With PBE0-D3(BJ)//ωB97X-D3(BJ), we obtain for the gas-phase dissociative ionization e⁻ + AlMe2(SiCl3) → AlMe2 + SiCl3⁺ + 2 e⁻ (remark: not checked against measurements) a thermochemical onset at 0 K of 11.03 eV.
Calculations on the transition state in the aqueous cleavage of the Si-Si bond of SiH2-Si on an edge of a ten-atom cage cut from silicon and capped with H, as on a (100) face (a cluster model of silicon) by HF (3 further explicit waters, etchant at 1 mol/L, direct path with no adduct; at this point: Si-F forms, Si-Si breaks and 3 H transfers) with ωB97M-V/SMD//B3LYP-D4 yield a Wiberg bond index of the Si–Si bond to the leaving group of 0.10, an IAO partial charge of the central Si of 0.89 e, an IAO atomic charge on the departing Si atom of -0.27 e and a Wiberg bond order of the Si–F bond being formed of 0.57.
With LDA, we obtain for tetragonal (P42/nmc) Hf0.5Zr0.5O2 with Al on 6.25% of the cation sites, Sc on 6.25% of the cation sites and compensating vacancies on 3.12% of the O sites (stress-free, one quasi-random Hf14Zr14Al2Sc2O62 cell) (remark: not checked against measurements; the tetragonal cell is distorted, and is tetragonal only on average) a min(apc, bpc, cpc) of 5.014 Å, an intermediate edge length of the pseudocubic cell of 5.030 Å and a maximum pseudocubic lattice parameter of 5.083 Å.
With r2SCAN+rVV10, we obtain for wurtzite-type GaN with zinc substituted on 25% and hafnium on 25% of the cation sites (zero external stress, single Ga24Zn12Hf12N48 SQS cell, concerted ferroelectric switching via layered hexagonal geometry) a mean distance moved by the anions relative to the cations of 1.191 Å and an effective charge per anion over the polarization reversal path of -2.98 e.
With transition-state theory on optB88-vdW//r2SCAN+rVV10, we obtain for the reaction O-[C3H9Si]* + HfCl4 → O-HfCl3* + [C3H9Si]Cl at a full inhibitor layer of (dimethylamino)trimethylsilane (bound by SiMe3(NMe2) + H* → SiC3H9* + C2H7N; 3.4 per nm²), less one molecule per cell, on amorphous TiO2 surface bearing 4.1 OH groups per nm² (supercell area 1.46 nm², p_gas = 10 Pa) (remark: not checked against measurements; one patch of a glass that a learned potential made; with estimated vibrations) a log10 of the net rate per site in s⁻¹ at 150 °C, for this reaction in the absence of competing ones of -6.3, a log10 of the net rate per site in s⁻¹ at 250 °C, for this reaction in the absence of competing ones of -2.6 and a log10 of the net rate per site in s⁻¹ at 350 °C, for this reaction in the absence of competing ones of -1.4.
With RPBE//rev-vdW-DF2, we obtain for the reaction CO* → C* + O* on Ni-terminated δ-Ni2Si(100) (axes b < a < c) (remark: the surface itself rearranges; a much lower path may exist) an activation energy (Ea) relative to the adsorbed reactant state of 2.73 eV and an Ea,app (from the gas-phase reactant) of 1.23 eV.
With r2SCAN ΔSCF, we obtain for the complex formed by aluminum on the zirconium site and fluorine on the oxygen site (AlZr–FO) in baddeleyite (zirconia) (charge 0, on the O site with 3 Zr at 2.05 to 2.16 Å, atom: F with 2 Zr at 2.20 to 2.27 Å, 1 Al at 2.36 Å and 5 O at 2.61 to 2.80 Å, part of the defect) (remark: such values missed their lab check, which had only other elements) a F 1s XPS chemical shift vs. F on the O site (q = +1) of -1.01 eV, a F 1s BE shift due to initial-state effects, relative to the F-on-O defect at q = +1 of -0.91 eV and a F 1s XPS shift due to final-state effects (referenced to fluorine substituting for oxygen in the +1 charge state) of -0.10 eV.
As measured, ZrAl3 (phase not stated) has a work function of 3.31 eV (1400 K, approximate). Calculations on the (103) surface plane of zirconium trialuminide (ZrAl3) [I4/mmm, no. 139] (outer planes as cut: Zr/Al/Al/Al at depths of 0.0/0.4/0.8/1.2 Å, axes: 4.0 × 4.0 × 17.3 Å) with rev-vdW-DF2 (remark: not checked against measurements) yield a vacuum work function of 3.8 eV.